Al₆BP₇ [R3m, rhombohedral], neutral point defect V_P (site 4 of 7), calculated in a cell of 56 atoms
functional: r²SCAN+rVV10
maximum spin magnetic moment on a single atom: 0.095 μ_B